## trimethylindium (TMIn) adsorbed on a bare Ag(111) slab, adsorbed as the whole molecule, 0.87 per square nanometre
r²SCAN+rVV10 results
shortest bond from adsorbate In to surface Ag: 3.02 Å
largest change in In-C bond length on adsorption: 0.038 Å